Calculated properties

At the hybrid DFT (HSE06) level, TlZnRhI6 [P312] (on the lattice of TlCdRhI6) (remark: without LO-TO splitting) shows a highest Γ-point phonon frequency of 203 cm⁻¹.
At the optB88-vdW level, In4N2PAs [I-4, No. 82] (+1.5% biaxial strain in the (001) plane) shows a strain energy per atom of 2.493 meV per atom and a mean in-plane normal stress in the tension-positive convention of 1.283 GPa.
According to OFR2, ZnMg5Te6 [P-31m, No. 162] has a formation enthalpy of -0.78 eV per atom.
At the PET-OMat-S (machine-learned potential) level, FeLiI4 [I-4, No. 82] (remark: not the ground state; without LO-TO splitting) shows a highest Γ-point phonon frequency of 253 cm⁻¹.
According to hybrid DFT (HSE06), AlV4C2P [P-6m2, No. 187] has a formation enthalpy of -0.76 eV per atom.
At the r2SCAN+rVV10 level, CoRu4Mo [R3, No. 146] (+1.6% biaxial strain in the (0001) plane) shows a cell volume per atom of 13.5 Å³ per atom.
According to DFT (LDA), At2I [C2] has a theoretical band-gap energy of 0.77 eV.
According to hybrid DFT (HSE06), In3CuLa4 [Pmm2, No. 25] (+1% uniaxial strain along [010], other dimensions held) has a theoretical band-gap energy of 0.00 eV.